First-principles data

| Compound | Functional | Remark | log10 k_∞ (s⁻¹), upper bound, 200 °C | log10 k_∞ (s⁻¹), upper bound, 300 °C | log10 k_∞ (s⁻¹), upper bound, 400 °C |
|---|---|---|---|---|---|
| gas-phase reaction Mo(CO)5(PH3) → Mo(CO)5 + PH3 | a collision-limit estimate on ωB97M(2)//PBE0-D3(BJ) | not checked against measurements | 1.0 | 3.9 | 5.9 |